{"compound": "YScPt4Al2", "space_group": "P-6m2", "system": "Sn substituting for Al, 1 in 8", "method": "AM05", "remark": "doubtful: it includes the strain energy of another functional's geometry", "ΔE_sub [eV]": 0.8}